Calculated properties

1. P_ad on Al₃Ta(110) (Al termination), P at 1.4 at./nm², strongest binding site: rev-vdW-DF2 P vib. freq. (fixed host, min. of 3 modes) 159 cm-1, middle of the three vibrational frequencies of P (host atoms fixed) 264 cm-1, vibrational wavenumber of P in the frozen host (highest of its three modes) 325 cm-1
2. interstitial P in the subsurface of Al-terminated RuAl(100), energetically most favourable site 2.15–4.3 Å into the slab, at 1.4 P atoms per square nanometre: rev-vdW-DF2 (remark: metastable, as a structure with a displaced host atom lies over 1 eV lower) P vib. freq. (fixed host, min. of 3 modes) 462 cm-1, middle of the three vibrational frequencies of P (host atoms fixed) 464 cm-1, vibrational wavenumber of P in the frozen host (highest of its three modes) 501 cm-1